Computed values

Al on Hf's site next to interstitial Li in monoclinic HfO2 (P21/c) (charge +1, spin 1/2, about C1 symmetry, nucleus: Hf with 7 O at 2.06 to 2.21 Å, 3.19 Å from the atom with the most spin) was studied in PBEsol on HSE06 geometries (remark: the isotropic part lacks core polarization), where its ¹⁷⁷Hf Fermi contact hyperfine interaction equals -7.60 MHz and its ¹⁷⁷Hf anisotropic hyperfine parameter b (A∥ = a + 2b) equals -0.33 MHz.